Simulation summary

According to ωB97M-V/C-PCM//B3LYP-D4, Si-H bond cleavage in Si(SiH$_{3}$)$_{3}$-H (Si cluster model) by aqueous NH$_{3}$ (3 further explicit waters, etchant at 1 mol/L, direct path with no adduct) (remark: this method missed its lab check; in ωB97M-V/SMD it lies below a neighboring minimum, so is no barrier from that side) has a Gibbs energy ΔG of transition state 2 (transfer of hydrogen) relative to the infinitely separated reactants at 25 °C of 165.0 kJ mol⁻¹.

According to rev-vdW-DF2, adsorbed CH$_{2}$N on Al-terminated Al$_{3}$Ti(110) (remark: this method missed its lab check) has a formation energy E$_{f}$ with respect to gaseous CH$_{4}$, NH$_{3}$ and H$_{2}$ of 0.54 eV.

According to RPBE//rev-vdW-DF2, the reaction MoH2Cp2* → MoH2(Cp)* + (Cp)* on Si-terminated hexagonal MoSi2(10-11) (remark: DFT didn't follow the whole path) has a reaction barrier measured from the adsorbed reactant of 1.14 eV and a transition-state energy relative to the gas-phase reactant of 1.16 eV.

At the DD-PBE0 on HSE06 geometries level, Si on the Sn site in rutile SnO$_{2}$ (charge +1, spin 1/2, about C2v symmetry, nucleus: Si with 5 O at 1.74 to 1.82 Å, part of the defect, 2.13 Å from the atom with the most spin) shows a ∫(ρ↑ − ρ↓) dV over the atom's Voronoi cell of -0.009 electrons.